First-principles data

4H-SiC (P63mc), S on C's site next to interstitial H, 4H polytype, charge +1, on the C site with 4 Si at 1.89 Å
functional: r2SCAN
remark: such values missed their lab check
defect-induced change in the 1s binding energy of one carbon atom 4.9 Å from the center of the defect (initial-state model, relative to the perfect crystal): 0.55 eV